ZrHg₃Se₂Cl₆ (space group P2₁/c, no. 14) by r2SCAN with spin–orbit coupling => electronic band gap at the r2SCAN+SOC level 3.07 eV
CsGeBrF₂ (space group P2₁/m, no. 11) by r2SCAN with spin–orbit coupling => electronic band gap at the r2SCAN+SOC level 3.98 eV
C₁₄H₁₈N₄ (space group Pc, no. 7) by r2SCAN with spin–orbit coupling => electronic band gap at the r2SCAN+SOC level 2.86 eV
Ag3RhF6 (space group C2/m) by r2SCAN with spin–orbit coupling => electronic band gap at the r2SCAN+SOC level 1.14 eV
IrSe2F (space group P3m1) by r2SCAN with spin–orbit coupling => electronic band gap at the r2SCAN+SOC level 1.05 eV
InICl₂ (space group P1̄, no. 2) by r2SCAN with spin–orbit coupling => electronic band gap at the r2SCAN+SOC level 2.81 eV
GaCa₃As₃ (space group Pnma, no. 62) by r2SCAN with spin–orbit coupling => electronic band gap at the r2SCAN+SOC level 0.68 eV
CsAl(SO4)2 (space group P-3m1) by r2SCAN with spin–orbit coupling => electronic band gap at the r2SCAN+SOC level 6.40 eV